With r2SCAN meta-GGA, we obtain for a C dopant on a Si site ($\mathrm{C_{Si}}$) in alpha-quartz SiO$_{2}$ (charge 0, C2 symmetry, local vibrational mode: the 2nd highest of 6, in a phonon gap) an angle of the mode eigenvector to the crystallographic c axis at the defect's carbon atom of 89 °.

With r2SCAN meta-GGA, we obtain for a C dopant on an Al site paired with a C dopant on an Al site ($\mathrm{C_{Al}}$–$\mathrm{C_{Al}}$) in corundum (Al$_{2}$O$_{3}$) (charge +2, Ci symmetry, local vibrational mode: the 3rd highest of 6, shared by the defect's C and C) a tilt of the oscillation direction away from the c-axis for one of the two C atoms of the defect complex of 89 °.

With r2SCAN meta-GGA, we obtain for Mg on Si's site next to interstitial C in 4H-SiC (P63mc) (4H polytype, charge -2, Cs symmetry, local vibrational mode: the 2nd highest of 3, mainly a stretch of Si-C) (remark: may lie within the host's longitudinal optical band) an angle of the mode eigenvector to the crystallographic c axis at the defect's carbon atom of 54 °.

Calculations on a Mg dopant on a Ga site paired with a Sc dopant on a Ga site ($\mathrm{Mg_{Ga}}$–$\mathrm{Sc_{Ga}}$) in GaN (charge -1, Cs symmetry, local vibrational mode: the highest of 3, in a phonon gap) with r2SCAN meta-GGA yield an angle of the mode eigenvector to the crystallographic c axis at the defect's magnesium atom of 63 °.